Computed values

Formula	Symmetry	Theory	Result
CaBe	#51	mBEEF	average DOS within approximately ±0.4 eV of the Fermi level 0.654 states/eV per atom
rhenium(VI) oxide	#123	HSE06	average DOS within approximately ±0.4 eV of the Fermi level 0.184 states/eV per atom; total-energy difference E − E_Pm3̄m -4.09 meV per atom